Computed values

With r²SCAN, we obtain for a Mn2Pd5Zn(041) slab (space group No. 55) a γ_surf of 1.55 J m⁻².